With r²SCAN, we obtain for a defect-free single crystal of face-centered cubic Cu (pulled normal to (221) at 0 K with the lateral lattice held and no shear, in its smallest cell, which allows no slip, tension positive) a normal stress (at 18% strain) of 22.3 GPa, a normal stress (at 21% strain) of 22.9 GPa, a normal stress (at 24% strain) of 23.1 GPa, a normal stress (at 24.75% strain) of 23.1 GPa, a normal stress (at 25.5% strain) of 23.0 GPa and a normal stress (at 27% strain) of 22.9 GPa.